Calculated properties

| Formula | System | Method | Remark | Result |
|---|---|---|---|---|
| wurtzite Al0.67Sc0.33N with Ca on 2.08% of the cation sites and Si on 2.08% of the cation sites | stress-free, one quasi-random Al30Sc16SiCaN48 cell | GGA-PBEsol | the same calculation in HSE06 missed its lab check | calculated band gap Eg (counting any defect levels) 3.3 eV |
| am-InGaZnO4 | O atom (bonded to 1 In and 3 Zn; 3.06 Å from the defect) at an O vacancy (charge 0; the missing O was bonded to 3 In; nearest metals In at 1.7 Å, In at 1.8 Å, In at 2.1 Å, Zn at 3.1 Å and In at 3.2 Å) | r²SCAN | such values missed their lab check; a learned potential made the glass | ¹⁷O quadrupole coupling C_Q (eQV_zz/h) -1.33 MHz; electric-field-gradient (EFG) asymmetry η 0.83 |
| Ge(100)-(2×1):H with H–Ge–Ge–H dimers | surface Ge atom (bonded to 4 Ge; 1.3 Å below the surface's top heavy atom; one of 8 alike) | r2SCAN+rVV10 | - | minimum bond distance r_min(Ge–Ge) 2.44 Å; length of the longest germanium–germanium bond 2.48 Å |
| interstitial H in amorphous In-Zn oxide (In:Zn = 1:2) | 156-atom sample no. 2 | r²SCAN | a learned potential made the glass; the activation energy is too high, to judge by measurements; corrected for the glass's own relaxation | long-range diffusion barrier relative to the most stable site, q = +1 1.50 eV |
| an isolated pair of neutral Br and Au atoms | lowest electronic state found, classical scattering by the repulsive part of the potential, by centre-of-mass energy | scalar-relativistic CCSD(T) | not checked against measurements; less sure, as one determinant describes the pair poorly | transport cross section at 1000 eV 1.87 Å²; transport cross section at 3000 eV 1.03 Å² |
| the gas-phase ligand exchange MoO2Br2 + Al(C2H5)3 → MoO2(C2H5)Br + Al(C2H5)2Br | - | PBE0-D3(BJ)//ωB97X-D3(BJ) | not checked against measurements | ΔH_rxn at 298 K -61.1 kJ mol⁻¹ |
| pre-reaction complex for MoOF4 + Si(O)(OSiH3)2 → MoO(OSiF(OSiH3)2)F3 in the gas phase | singlet; second reactant: a molecular model of a silanone, which is an Si=O; surface modeled: silica | PW6B95-D3(BJ)//ωB97X-D3(BJ) (ωB97X-V for some structures) | not checked against measurements | relative enthalpy at 298 K (vs. separated reactants) -85.6 kJ mol⁻¹ |
| the reaction Ta((CH3)3CN)(N(CH3)2)3(g) + 3/2 [Al(N(CH3)2)3]2(g) → Al3Ta(s) + CH3C(CH2)CH3(g) + 13/2 HN(CH3)2(g) + 9/2 CH3NCH2(g) + 2 HCN(g) + 3/2 H2(g) | - | ωB97M(2) with measured sublimation enthalpies and rev-vdW-DF2's formation energy of the solid | the same calculation in ωB97M-V missed its lab check | ΔHr at 298 K 14.81 eV |
| clean Mo(110) surface | inhibitor layer of butyltrihydroxysilane (bound by Si(nBu)(OH)3 → SiC4H11O3* + ½ H2), lateral cell area 1.54 nm², 0.7 molecules per square nanometre | r2SCAN+rVV10 | - | fractional coverage based on van der Waals radii 0.27; maximum pinhole diameter 8.2 Å; average elevation of the molecules' outermost atoms above the surface 5.1 Å |
| gas-phase abstraction reaction of Ta(CH3)3Cl2 with SiH3 to give Ta(CH3)3Cl and SiH3Cl | - | transition-state theory with Eckart tunneling on ωB97M-V//ωB97X-D3(BJ) | not checked against measurements; part of the path wasn't followed, so the barrier may be higher; overstated, as the saddle lies below the reactants; strong spin-orbit coupling is left out | log10(k∞/k_coll) at 100 °C -0.6; log10(k∞/k_coll) at 200 °C -1.2; log10(k∞/k_coll) at 300 °C -1.7; log10(k∞/k_coll) at 400 °C -2.0 |
| tetragonal (P42/nmc) Hf0.5Zr0.5O2 doped with 6.25 at.% Ge (cation basis) | epitaxially strained to the (001) plane of the polar phase at 0% biaxial strain, in its own lowest-energy orientation, single Hf15Zr15Ge2O64 SQS | DFT-LDA | not checked against measurements; the tetragonal cell is distorted, and is tetragonal only on average | direction-averaged optical permittivity 5.25 |
| Ir atom occupying an Ta site in amorphous Ta40W35Si25 | average over sites | r²SCAN | not checked against measurements; a learned potential made the glass; only 2 sites gave a value; sites were chosen for an easy hop of the host's atom | attractive interaction energy with a neighbouring Ta vacancy (negative if repulsive) -0.09 eV; vacancy exchange barrier with a neighboring Ta vacancy 0.98 eV; vacancy-assisted diffusion activation energy measured from the Ta self-diffusion value (difference of migration barriers, less the binding to the vacancy) 0.13 eV |